DFT results

Within r2SCAN molecular dynamics, the recoil ejection of HfS from the surface of monoclinic HfO2 (-111) surface, originally unterminated, in which S replaces O at 5.3 per square nanometre (E_kick = 19.02 eV away from the surface along its normal, on HfS as a whole incl. bridging ligands, single run, 3 Hf-O, 2 Hf-S and 1 S-Hf anchoring bonds, Hf 1.44 Å below the topmost atom, 1.31 nm² cell, 0 K, fragment tracked as kicked atoms with attached ligands, dissociated ones removed) (remark: may be off, as the trajectory didn't conserve energy well) is found to have a force pulling the departing fragment back (at 13.92 fs) of 5.16 eV/Å, a force pulling the departing fragment back (at 25.35 fs) of 4.85 eV/Å, a force pulling the departing fragment back (at 39.99 fs) of 3.81 eV/Å, a force pulling the departing fragment back (at 56.08 fs) of 3.48 eV/Å, a force pulling the departing fragment back (at 72.29 fs) of 3.42 eV/Å and a force pulling the departing fragment back (at 90.06 fs) of 3.51 eV/Å.